Computed values

Task: estimate the LDA result for trigonal Ta₂NbC₃ (space group #164) (remark: doubtful: it includes the strain energy of another functional's geometry).
Answer: formation enthalpy -0.72 eV per atom